{"formula": "magnesium cadmium zinc oxide MgCdZn2O4", "sg": "R3m", "case": "+2% uniaxial strain along [0001]", "xc": "LDA+U", "calculated band-gap energy [eV]": 0.62}
{"formula": "CoNiW2P4", "sg": "P-3m1", "case": "+4.5% shear strain between [0001] and [1-100]", "xc": "PBEsol+DMFT", "calculated band-gap energy [eV]": 0.00}